DFT results

Within r²SCAN, S substituting for Si at the (113) twin boundary in C54 TiSi2 (one solute atom per 0.72 nm², with a the shortest axis and c the longest) (remark: not checked against measurements) is found to have a solute segregation energy to the energetically preferred site from a substitutional site in bulk TiSi$_2$ (negative if bound) of -0.32 eV.